Within SevenNet-l3i5 (machine-learned potential), Al3Ga2N4As in R3m (remark: doubtful: it relaxed to a cell whose proportions differ from the given one's by over 8%) is found to have a bulk elastic modulus of 125 GPa.